Simulation summary

## tetragonal germanium diphosphide in P-42_1m, No. 113
HSE results
calculated min. direct gap: 2.00 eV

## hexagonal MoNiP2 in P6_3/mmc, No. 194
phonons alone in PBEsol, at 300 K results
electron mean free path λ (300 K): 11.2 nm

## tetragonal CuGeP2 in P-4m2, No. 115
r2SCAN+rVV10 results
magnetic moment: 0.0 μB per atom

## triclinic PbSnW2O8 in P1, No. 1
r2SCAN+rVV10 results
mass density: 7.72 g/cc
E_compound − E_competing phases: 41 meV per atom
cohesive energy E_c: 5.89 eV per atom

## tetragonal RbCd2As2H in I4mm, No. 107
r²SCAN results
E_compound − E_competing phases: 36 meV per atom

## orthorhombic sodium aluminum iodide in P2_12_12_1, No. 19
r2SCAN+rVV10 results
formation energy: -1.0 eV per atom

## rhombohedral AgRhS2 in R3m, No. 160
r²SCAN results
mass density: 6.29 g/cc
E_compound − E_competing phases: 38 meV per atom

## Li2TiSiO5 in P4/nmm
r²SCAN results
remark: without LO-TO splitting
highest phonon wavenumber at q = 0 (without LO–TO splitting): 1007 1/cm

## monoclinic La2Ni2Cl in C2/m, No. 12
r²SCAN results
mass density: 6.08 g/cc
E_compound − E_competing phases: -35 meV per atom
cohesive energy E_c: 4.70 eV per atom
density of states at the Fermi level: 0.56 per eV per atom

## Bi2GeWO8 in I-4
r²SCAN results
mass density: 8.58 g/cc
cohesive energy E_c: 5.05 eV per atom

## RbK2Au3Sb2 in R-3m
r2SCAN+rVV10 results
atomic volume: 30 Å³ per atom

## cubic indium monobromide in Fm-3m, No. 225
r2SCAN, averaged at 300 K results
average effective mass of holes: 0.30 m_e

## hexagonal YRh4B in P6/mmm, No. 191
r²SCAN results
magnetic moment: 0.0 μB per atom

## hexagonal GaSF in P-6m2, No. 187
GGA-PBE results
calculated band gap: 0.4 eV

## CaNiGe in P4/nmm
r²SCAN results
mean absorption cross section per unit volume of a small sphere in water at wavelengths from 700 to 1350 nm: 9.9 μm² per μm³
mean absorption cross section per unit volume of a small sphere in water at wavelengths from 400 to 700 nm: 23.4 μm² per μm³

## NaLi2AlF6 in R-3
r2SCAN, of the electrons alone, at long wavelengths results
refractive index anisotropy (Δn): 0.006
optical refractive index: 1.372